First-principles data

With hybrid DFT (HSE06), we obtain for C_O in monoclinic hafnium(IV) oxide (charge +1, spin 1/2, on the O site with 3 Hf at a mean 2.08 Å, about C1 symmetry, nucleus: Hf with 7 O at 2.04 to 2.24 Å, 3.14 Å from the atom with the most spin) (remark: the isotropic part lacks core polarization) a ¹⁷⁷Hf principal hyperfine coupling constant (smallest in magnitude) of 23.9 MHz, an intermediate-magnitude principal value of the ¹⁷⁷Hf hyperfine tensor of 24.4 MHz and a largest-magnitude principal value of the ¹⁷⁷Hf hyperfine tensor of 29.3 MHz.